DFT results

When substitutional Zr on the Sc site (site 3 of 3) in Sc3InAl3N7 [Cm] (1 out of 9) is calculated with DFT (PBEsol), the energy of substitution is 1.1 eV.
We ran DFT (PBEsol) on substitutional In on the Zn site (site 1 of 3) in Mg2Zn5O7 [C2/m] (1 out of 15) (remark: doubtful) and found that its energy of substitution is 1.3 eV.
When substitutional Si on the C site (site 3 of 3) in Ti8C5 [R-3m] (1 out of 10) is calculated with PET-MAD-S 1.6 (machine-learned potential), the energy of substitution is 4.0 eV.
When substitutional Be on the Mg site (2-fold site) in magnesium heptaboride [C2/m] (1 out of 8) is calculated with r2SCAN+SOC (remark: doubtful: it includes the strain energy of another functional's geometry), the energy of substitution is 1.5 eV.